a free-standing (101) film of 8 cation layers cut from monoclinic (P21/c) HfO2, with 2 H2O taken up on each face per 41 Å² cell; r2SCAN+rVV10 (remark: not checked against measurements); surface stress along the cell's 5.18 Å edge (positive if tensile) 0.64 N/m; surface stress perpendicular to the cell's 5.18 Å edge (positive if tensile) -0.58 N/m; magnitude of the shear surface stress along the cell's 5.18 Å edge 0.01 N/m